DFT results

crystal & case & functional & remark & equilibrium charge state with E$_F$ = E$_{VBM}$ of Al$_{0.25}$Ga$_{0.75}$N [e] & favored charge state under n-type-limit conditions, E$_F$ = E$_C$ of Al$_{0.25}$Ga$_{0.75}$N [e] \\
\hline
interstitial H near the interface of Al2O3 on Al0.25Ga0.75N(0001) & 5.0 Å into the Al0.25Ga0.75N from interface 2, the N face, (000-1), of Al0.25Ga0.75N against Al2O3, bonded to 1 Ga + 1 N at charge +1, bonded to 1 Al + 2 Ga at charge -1 & TASK & one site in one model; shallow levels aren't counted & 1 & -1 \\
N vacancy near the interface of Si$_3$N$_4$ on the polar faces of Al$_{0.25}$Ga$_{0.75}$N & Si$_3$N$_4$/Al$_{0.25}$Ga$_{0.75}$N interface #2 (N-polar, (000$\bar{1}$)), 1.4 Å on the amorphous Si$_3$N$_4$ side, bonded to 3 Si & r²SCAN & one site in one model; shallow levels aren't counted & 1 & -1 \\